Q: What does r2SCAN, of the electrons alone, at long wavelengths give for rhombohedral NaNbO3 [R3c, rhombohedral]?
A: The optical anisotropy Δn is 0.080 and the refractive index is 2.184.